Simulation summary

Within rev-vdW-DF2//r2SCAN+rVV10, the reaction Ru(acac)2(CO)2 → C12H13O6Ru* + H* (by C-H scission, with the H going to the surface's N; Ru(acac)2(CO)2 = bis(acetylacetonato)dicarbonylruthenium) on pristine TiN(100) (in-plane cell area 1.78 nm²) (remark: not checked against measurements) is found to have a reaction energy (from the separated reactants to the adsorbed products, with the surface annealed) of -2.18 eV.
Within r2SCAN+rVV10, bis(ethylcyclopentadienyl)ruthenium adsorbed on a full inhibitor layer of acetylacetone (enol) (bound by Hacac + OH* → C5H7O2* + H2O; 2.5 per nm²), less one molecule per cell, on disordered RuO2 on Ru(0001) with an OH density of 3.8 nm⁻² (ruthenium native-oxide model) (in-plane cell area 1.57 nm²) (remark: not checked against measurements; one patch of a glass that a learned potential made) is found to have a molecular adsorption energy (negative if bound) of -1.29 eV.
The reaction HfI4 → HfI3* + I* at a full inhibitor layer of butylphosphonic acid (bound by BuPO3H2 → PC4H10O3* + ½ H2; 5.4 per nm²), less one molecule per cell, on clean (111) facet of Cu (supercell area 1.48 nm², p_gas = 10 Pa) was studied in transition-state theory on optB88-vdW//r2SCAN+rVV10 (remark: not checked against measurements; a lower path may exist; from a constrained structure, not a true saddle; the inhibitors move aside, over an unknown barrier; the reference layer relaxed to a lower form; the top may be a constrained point on the way into the layer; with estimated vibrations), where its log10 of the net rate per site in s⁻¹, ignoring competing reactions (150 °C) equals -25.9, its log10 of the net rate per site in s⁻¹, ignoring competing reactions (250 °C) equals -21.3 and its log10 of the net rate per site in s⁻¹, ignoring competing reactions (350 °C) equals -18.2.
Within transition-state theory on optB88-vdW//r2SCAN+rVV10, the reaction O-H* + HfCp(NMe2)3 → O-Hf(C5H5)(NMe2)2* + HNMe2 (HfCp(NMe2)3 = (cyclopentadienyl)tris(dimethylamido)hafnium) at a full inhibitor layer of 1,2,4-triazole (bound by triazole + OH* → C2H2N3* + H2O; 4.2 per nm²) on amorphous HfO2 with 6.7 OH per nm² (1.19 nm² cell, gas at 10 Pa) (remark: not checked against measurements; a surface atom is drawn up, over an unknown barrier; from a constrained structure, not a true saddle; one patch of a glass that a learned potential made; with estimated vibrations) is found to have a log10 of the net rate per site in s⁻¹, ignoring competing reactions (150 °C) of -22.5, a log10 of the net rate per site in s⁻¹, ignoring competing reactions (250 °C) of -19.5 and a log10 of the net rate per site in s⁻¹, ignoring competing reactions (350 °C) of -17.5.